First-principles data

According to r²SCAN ΔSCF on r²SCAN+rVV10 geometries, an O atom (bonded to H and C) of intact adsorbed CF3COOH on clean Cu(111) (surface coverage 1.14 nm⁻²) (remark: its lab check passed, but had no case like this) has a core-level O 1s binding energy (from the Fermi level, calibrated to one measured line) of 533.68 eV.

According to PBEsol (partly with r²SCAN force constants) + T-matrix and Boltzmann transport, a W_{i} center in ZB gallium arsenide (neutral point defects, number density 1·10²⁰ cm⁻³) (remark: the same calculation in r2SCAN missed its lab check; from a small supercell, whose images affect the defect strongly; the force constants are rough) has a lattice thermal conductivity at 300 K (with only the defect's force-constant change, as if it had no mass) of 17.2 W/(m K).

At the HSE06 at r²SCAN's lattice level, B on Si's site next to interstitial H in Si2N2O (space group Cmc21) (charge 0, C1 symmetry) shows a bond length H-O (at the defect) of 0.959 Å, a distance H···N (to the nearest acceptor that the defect's H faces) of 2.47 Å and a mean distance from B to 3 N neighbours (for the defect's B) of 1.483 Å.

At the r²SCAN-D4/SMD//B3LYP-D4 level, the aqueous cleavage of the Si-N bond of Si(OSi(OH)3)(OH)2-NHSiH3 (a cluster model of nitride with silica on it) by water (helped by H3PO4) (with 3 extra explicit water molecules and 1 M etchant, via an associative route) (remark: this method missed its lab check) shows a Gibbs energy of the reactant complex relative to the separated reactants (25 °C) of 3.1 kJ/mol, a Gibbs energy of the first transition state relative to the separated reactants (Si-O forms, 25 °C) of 30.7 kJ/mol, a Gibbs energy of the intermediate relative to the separated reactants (adduct, 25 °C) of 11.0 kJ/mol, a Gibbs energy of the second transition state relative to the separated reactants (Si-N breaks and H transfer, 25 °C) of 24.1 kJ/mol and a Gibbs energy of the product complex relative to the separated reactants (25 °C) of -54.4 kJ/mol.

According to PBEsol + non-self-consistent spin-orbit coupling on rescaled r²SCAN geometries, a free-standing 0.56 nm thick (100) film of orthorhombic platinum silicide (space group Pnma, No. 62) (8 atomic planes, Si termination top and bottom, bulk-truncated d12(Si–Pt) = 0.96 Å, 300 K, I ∥ [010]) (remark: not checked against measurements) has a ballistic conductance per width (Fermi level shifted by -0.2 eV) of 4.58 G₀/nm, a ballistic conductance per width (Fermi level shifted by -0.1 eV) of 4.57 G₀/nm, a ballistic conductance per width (Fermi level shifted by +0.1 eV) of 4.76 G₀/nm and a ballistic conductance per width (Fermi level shifted by +0.2 eV) of 4.19 G₀/nm.

According to TASK on r²SCAN+rVV10 geometries, (0001)-oriented wurtzite Al0.67Sc0.33N between short-circuited aluminum-terminated IrAl(001) electrodes (8-cation-plane alloy film, zigzag-chain minority-cation order, CsCl-type IrAl strained to match, abrupt contacts, single-domain state) (remark: the same calculation in HSE06 missed its lab check; the electrode is strained by up to 5.7%) has an electron barrier (interface that the polarization points away from) of 0.62 eV, an electron barrier (interface that the polarization points toward) of 2.00 eV, a hole barrier (interface that the polarization points away from) of 3.46 eV and a hole barrier (interface that the polarization points toward) of 2.08 eV.

At the r2SCAN level, slip by 1/2[1-10] on (001) in orthorhombic titanium disilicide (space group Fddd, No. 70) (glide-plane interlayer distance 2.13 Å, b the shortest and c the longest cell axis) (remark: not checked against measurements) shows a unstable stacking fault energy (also relaxed sideways) of 1318 mJ/m² and a fraction of the slip at the energy's maximum (also relaxed sideways) of 0.25.

At the r²SCAN-D4//ωB97X-D3(BJ) level, the gas-phase dissociation Hf(OiPr)3 → Hf(OiPr)2 + OiPr (remark: not checked against measurements) shows a bond dissociation energy at 0 K of 5.26 eV.

According to r2SCAN, a Zn atom (bonded to 4 O; 3.02 Å from the defect) at an O vacancy (charge 0; the missing O was bonded to 1 In and 3 Zn; nearest metals Zn at 1.6 Å, In at 1.6 Å, Zn at 2.3 Å, Zn at 3.0 Å and Zn at 3.1 Å) in amorphous InGaZnO4 of low density (4.75 g/cm³) (remark: such values missed their lab check; a learned potential made the glass; includes a lasting rearrangement of the glass) has a quadrupole coupling C_Q of ⁶⁷Zn of -27.0 MHz and a field-gradient asymmetry η of 0.44.

At the rev-vdW-DF2//r²SCAN+rVV10 level, the reaction Mo(C6H6)2 → C12H11Mo* + H* (by C-H scission) on clean Co(0001) (0.84 nm² supercell) (remark: r2SCAN+rVV10 missed its lab check on barriers; a higher saddle may lie on the way; a structure isn't fully relaxed; crowded by its periodic images) shows a transition-state energy (relative to the separated reactants) of -1.26 eV.

According to optB88-vdW//rev-vdW-DF2, NH3* → NH2* + H* on Ru(0001) precovered with 9.8 NH/nm² (surface cell area 1.02 nm²) (remark: the same calculation in rev-vdW-DF2 missed its lab check on clean surfaces' barriers; the layer rearranges into a higher form than its reference, and a lower one may exist) has an activation barrier from the adsorbed reactant of 1.35 eV, a reverse activation barrier from the separately adsorbed products of 0.89 eV, an energy of the transition state relative to the gas-phase reactant of 0.84 eV and an energy of the transition state less that on the clean surface, both relative to the gas of 0.73 eV.

At the optB88-vdW//rev-vdW-DF2 level, the reaction RuCl2(CO)3(g) + 8 Al(CH3)3(g) → RuAl6(s) + 2 AlCl(g) + 3 CO(g) + 24 CH3(g) (remark: this method missed its lab check, putting depositions too far uphill) shows an electronic reaction energy of 43.65 eV, a reaction free energy with each gas at 1 bar (200 °C) of 28.72 eV, a reaction free energy with each gas at 1 bar (300 °C) of 26.08 eV and a reaction free energy with each gas at 1 bar (400 °C) of 23.47 eV.

According to r2SCAN, cubic titanium nitride (space group Fm-3m, No. 225) (compressive loading in the [100] direction, uniaxial stress state) (remark: past the first instability in r2SCAN) has a volume change (at 14% compressive strain) of -8.3 %, a volume change (at 16% compressive strain) of -9.2 %, a volume change (at 18% compressive strain) of -9.8 %, a volume change (at 20% compressive strain) of -10.7 %, a volume change (at 22% compressive strain) of -11.6 % and a volume change (at 24% compressive strain) of -11.9 %.

At the B2GP-PLYP-D3(BJ)//ωB97X-D3(BJ) level, the gas-phase dissociative ionization e⁻ + MoCp2(OMe)2 → MoCp(OMe)2 + Cp⁺ + 2 e⁻ (remark: not checked against measurements) shows a thermochemical threshold energy at 0 K of 10.89 eV.

At the r2SCAN level, MnP-type NiSi(001), Si termination, smooth bare surface (terminated with the top layer 0.93 Å above the next ((Si)) layer, (1×1) surface cell) (remark: not checked against measurements) shows a fraction of electrons reflected into another band of 0.11.

At the PBEsol + transition-state theory with r²SCAN vibrations level, Al on Y's site paired with one Y vacancy in cubic Al2Y (space group Fd-3m, No. 227) (remark: the same calculation in r2SCAN missed its lab check on diffusion in compounds) shows a log10 of the defect's own diffusion coefficient in cm²/s at 300 °C of -14.3.

According to ωB97X-D3(BJ), gaseous TeBr2⁻ (doublet, anion of: tellurium dibromide) has a Te-Br distance (center to ligand) of 2.698 Å and a Br-Te-Br angle of 164 degrees.

At the r²SCAN on r²SCAN+rVV10 geometries level, a C atom (in C9H24HfN3; bonded to 3 H and C; C-C 1.51 Å; one of 2 alike) of the adsorbed product of the step Hf(NEtMe)4 → Hf(NEtMe)3* + NEtMe* on bare Ge(100), with buckled dimers (p(2×2)) (coverage 0.78 per nm²) (remark: the product may have lower forms) shows a Bader charge of C (ground state) of 0.03 e, a Bader charge of C (with the core hole, counting its charge) of -1.15 e, an adsorbate's gain of Bader electrons with the core hole (which overstates the charge transfer) of 0.15 and a range of the initial-state C 1s shifts over the like atoms (highest less lowest) of 0.10 eV.

According to r2SCAN, H_i in a-Ga-Zn-O (Ga:Zn = 1:2) (q = -1, H attached to an O that binds Zn at 1.93 Å and 2.00 Å, with the second-nearest O 1.95 Å from H) (remark: a learned potential made the glass; this method's wavenumbers just missed their lab check) has a harmonic O-H stretch wavenumber of 3553 cm-1, a O-H bond length of 0.973 Å and a Bader charge of H of 0.61 e.

At the B2GP-PLYP-D3(BJ)//ωB97X-D3(BJ) level, the gas-phase dissociation GeMe3(iPr) → GeMe2(iPr) + CH3 (remark: not checked against measurements) shows a bond dissociation energy at 0 K of 3.39 eV.

According to binary-encounter-Bethe (BEB) theory on Hartree-Fock orbitals with an ωB97M-V threshold, gaseous GaH (name: gallium monohydride) (remark: not checked against measurements) has a total electron-impact ionization cross section at 10 eV of 0.434 Å², a total electron-impact ionization cross section at 12 eV of 0.969 Å², a total electron-impact ionization cross section at 15 eV of 1.67 Å², a total electron-impact ionization cross section at 20 eV of 2.71 Å², a total electron-impact ionization cross section at 30 eV of 3.71 Å² and a total electron-impact ionization cross section at 50 eV of 4.25 Å².

According to HSE06, a Mo_{Ta} center in B-tantalum pentoxide (remark: less sure for a partly filled d or f shell; the host's gap is unsure) has a transition level above valence band (+1/0) of 2.87 eV and a transition level below conduction band (+1/0) of 1.89 eV.

According to r2SCAN, an In atom (bonded to 6 O; 2.58 Å from the defect) at interstitial H (charge +1; as a hydroxyl; nearest metals Zn at 2.2 Å, Zn at 2.6 Å, In at 2.6 Å, In at 2.7 Å and In at 2.8 Å) in amorphous indium gallium zinc oxide with an atomic ratio of In:Ga:Zn = 4:2:3 (remark: not checked against measurements; a learned potential made the glass; without the cell's charged background, about 0.2 eV higher per unit of positive charge; with the core hole its sign may differ) has an initial-state In 1s binding-energy shift (relative to its element's mean in the defect-free film) of 0.03 eV and an initial-state In 1s binding-energy shift (relative to the same atom without the defect) of 0.10 eV.

At the HSE06 ΔSCF on r²SCAN geometries level, the P_{Si}–Sn_{Si} center in low quartz (silica) (charge +1, atom: Sn with 4 O at 1.90 to 1.98 Å, part of the defect) (remark: such values missed their lab check, which had only other elements) shows a core-level Sn 3d binding-energy shift (relative to Sn on Si's site at charge 0) of 1.26 eV.

At the r²SCAN + T-matrix and Boltzmann transport level, a Ta_{Ga} center in hexagonal gallium nitride (defects of charge +2 at 1 × 10²⁰ cm⁻³, no scattering by free electrons or holes) (remark: this method missed its lab check on dopants that give free carriers; the defect's scattering is probably a little low) shows a lattice thermal conductivity at 300 K (perpendicular to c) of 103 W/(m K) and a lattice thermal conductivity at 300 K (along c) of 97.8 W/(m K).

According to LDA, monoclinic (P21/c) HfO2 with Si on 12.5% of cation sites, the dopants filling adjacent cation planes in turn, normal to the polar phase's b axis (Hf28Si4O64 cell at its equilibrium lattice parameters) (remark: not checked against measurements; the monoclinic phase is strongly distorted) has a shortest edge of the pseudocubic cell of 4.973 Å, a middle edge of the pseudocubic cell of 5.035 Å and a longest edge of the pseudocubic cell of 5.258 Å.

At the r2SCAN level, the bcc Mo(110)/Os2Al3-type Ru2Al3(110) interface (layers listed bottom to top, 13:3 commensurate supercell, up to 2.3% strain, close-packed directions misaligned by 1° between successive crystals) (remark: an idealized interface) shows a net Bader charge per area of the lower Mo of -0.3 e/nm² and a net Bader charge per area of the upper Ru2Al3 of 0.3 e/nm².

According to harmonic transition-state theory on r²SCAN+rVV10//rev-vdW-DF2, the reaction Sc(acac)2* → Sc(acac)* + acac* on Al/Sc-terminated Al3Sc(111) (acac: acetylacetonate) (remark: the same calculation in rev-vdW-DF2 missed its lab check on barriers; an earlier saddle may be higher) has a log10 of the forward rate constant in s⁻¹ (200 °C) of 4.8, a log10 of the forward rate constant in s⁻¹ (300 °C) of 6.4, a log10 of the forward rate constant in s⁻¹ (400 °C) of 7.5 and a log10 of the backward rate constant in s⁻¹ (300 °C, per site at unit coverages) of 11.1.

According to PBE0-D3(BJ)//ωB97X-D3(BJ), the gas-phase dissociative electron attachment e⁻ + SbCl2(OMe) → SbCl(OMe)⁻ + Cl (remark: not checked against measurements) has a thermochemical threshold energy at 0 K of 2.10 eV.

According to rev-vdW-DF2, the transition state for N diffusion into Si-terminated IrSi(011) (axes b < a < c, 1.3 N atoms/nm², between its most stable site up to 2.15 Å deep and that 2.15 to 4.3 Å deep) (remark: a whole plane shifted sideways, so it may depend on the slab's size) has a height of N above the clean surface's top atoms of -4.01 Å, a distance from N to the nearest Si of 1.68 Å, a distance from N to the nearest Ir of 1.93 Å and a Bader charge of N of -1.65 e.

At the ωB97X-D3(BJ) level, the first-order saddle point on the gas-phase potential energy surface for Si(CH3)3(OCH3) + Si(OH)2(OSiH3)2 → Si(CH3)3(OSi(OH)(OSiH3)2) + CH3OH (singlet path; second reactant: a molecular model of a geminal silanol; surface modeled: silica) shows a Si-O distance (breaking bond) of 1.88 Å, a Si-O Mayer bond order (breaking bond) of 0.67, a H-O distance (breaking bond) of 1.45 Å, a H-O Mayer bond order (breaking bond) of 0.19, a Si-O distance (forming bond) of 2.07 Å and a Si-O Mayer bond order (forming bond) of 0.49.

According to rev-vdW-DF2, the reaction Hhfac* → hfac* + H* on Rh(111) (Hhfac: hexafluoroacetylacetone (enol), hfac: hexafluoroacetylacetonate) (remark: this method missed its lab check) has an activation barrier from the adsorbed reactant of 0.86 eV and an energy of the transition state relative to the gas-phase reactant of -1.04 eV.